Calculated properties

Within transition-state theory on ωB97M-V//r²SCAN+rVV10, the reaction [C6H5O]* + Ru(EtCp)2 → EtCp* + [C6H5O]Ru(EtCp) (Ru(EtCp)2 = bis(ethylcyclopentadienyl)ruthenium) at a full inhibitor layer of phenol (bound by phenol + OH* → C6H5O* + H2O; 4.1 per nm²) on amorphous SiO$_{2}$ surface with an OH density of 4.1 nm⁻² (at a gas pressure of 10 Pa, in a 1.45 nm² simulation cell) (remark: not checked against measurements; from a constrained structure, not a true saddle; one patch of a glass that a learned potential made; the final products' energy is unknown; the slab has a lower form; with estimated vibrations) is found to have a log10 of the net rate per site in s⁻¹ at 150 °C, ignoring competing reactions of -60.0, a log10 of the net rate per site in s⁻¹ at 250 °C, ignoring competing reactions of -49.2 and a log10 of the net rate per site in s⁻¹ at 350 °C, ignoring competing reactions of -41.8. Within transition-state theory on ωB97M-V//r²SCAN+rVV10, the reaction O-H* + HfCp(OMe)3 → O-Hf(OMe)3* + CpH (HfCp(OMe)3 = (cyclopentadienyl)trimethoxohafnium) at a full inhibitor layer of acetic acid (bound by AcOH + OH* → C2H3O2* + H2O; 6.7 per nm²), less one molecule per cell, on amorphous HfO$_{2}$ surface with an OH density of 6.7 nm⁻² (at a gas pressure of 10 Pa, in a 1.19 nm² simulation cell) (remark: not checked against measurements; a surface atom is drawn up, over an unknown barrier; an unconfirmed saddle; one patch of a glass that a learned potential made; with estimated vibrations) is found to have a log10 of the net rate per site in s⁻¹ at 150 °C, ignoring competing reactions of -15.8, a log10 of the net rate per site in s⁻¹ at 250 °C, ignoring competing reactions of -14.2 and a log10 of the net rate per site in s⁻¹ at 350 °C, ignoring competing reactions of -13.1. Within transition-state theory on optB88-vdW//r²SCAN+rVV10, the reaction [C4H6O2]H* + RuO4 → [C4H6O2]ORuO2(OH)* at a full inhibitor layer of butanoic acid (bound by nPrCOOH → C4H7O2* + ½ H2; 5.6 per nm²) on clean TiN(100) (at a gas pressure of 10 Pa, in a 1.78 nm² simulation cell) (remark: not checked against measurements; an unconfirmed saddle; each molecule is taken to wait as the bound ion; the adsorbed precursor is ionized, so this holds only at about one per cell; the product can fall back, so it assumes a further step that takes 1 s; with estimated vibrations) is found to have a log10 of the net rate per site in s⁻¹ at 150 °C, ignoring competing reactions of -6.4, a log10 of the net rate per site in s⁻¹ at 250 °C, ignoring competing reactions of -4.7 and a log10 of the net rate per site in s⁻¹ at 350 °C, ignoring competing reactions of -6.0. The reaction Cu-[C4H11Si]* + HfCl4 → Cu-HfCl3* + [C4H11Si]Cl at a full inhibitor layer of butylsilane (bound by SiH3(nBu) → SiC4H11* + ½ H2; 6.1 per nm²) on bare Cu(111) (1.48 nm² cell, gas at 10 Pa) was studied in transition-state theory on optB88-vdW//r²SCAN+rVV10 (remark: not checked against measurements; a surface atom is drawn up, over an unknown barrier; from a constrained structure, not a true saddle; the final products' energy is unknown; with estimated vibrations), where its log10 of the net rate per site in s⁻¹ at 150 °C, ignoring competing reactions equals -76.3, its log10 of the net rate per site in s⁻¹ at 250 °C, ignoring competing reactions equals -61.7 and its log10 of the net rate per site in s⁻¹ at 350 °C, ignoring competing reactions equals -51.8. The reaction Ru(tmm)(CO)3 → Ru(tmm)(CO)2* + CO* (Ru(tmm)(CO)3 = tricarbonyl(trimethylenemethane)ruthenium) at a full inhibitor layer of butanal (bound by butanal → C4H7O* + ½ H2; 4.0 per nm²), less one molecule per cell, on clean (110) facet of W (at a gas pressure of 10 Pa, in a 1.48 nm² simulation cell) was studied in transition-state theory on r²SCAN+rVV10 (remark: not checked against measurements; from a constrained structure, not a true saddle; the inhibitors move aside, over an unknown barrier; the rate leaves out the wait in a deeper state, so may be far too fast; the top may be a constrained point on the way into the layer; the top may be too high; with estimated vibrations), where its log10 of the net rate per site in s⁻¹ at 150 °C, ignoring competing reactions equals -0.7, its log10 of the net rate per site in s⁻¹ at 250 °C, ignoring competing reactions equals -1.2 and its log10 of the net rate per site in s⁻¹ at 350 °C, ignoring competing reactions equals -1.4. The reaction [C3H4F3S]* + Hf(NMe2)4 → NMe2* + [C3H4F3S]Hf(NMe2)3 (Hf(NMe2)4 = tetrakis(dimethylamido)hafnium) at a full inhibitor layer of CF3C2H4SH (bound by CF3C2H4SH → C3H4SF3* + ½ H2; 5.7 per nm²), less one molecule per cell, on clean (0001) facet of Ru (at a gas pressure of 10 Pa, in a 1.57 nm² simulation cell) was studied in transition-state theory on r²SCAN+rVV10 (remark: not checked against measurements; a surface atom is drawn up, over an unknown barrier; from a constrained structure, not a true saddle; the final products' energy is unknown; the reference layer relaxed to a lower form; with estimated vibrations), where its log10 of the net rate per site in s⁻¹ at 150 °C, ignoring competing reactions equals -63.4, its log10 of the net rate per site in s⁻¹ at 250 °C, ignoring competing reactions equals -52.6 and its log10 of the net rate per site in s⁻¹ at 350 °C, ignoring competing reactions equals -45.2.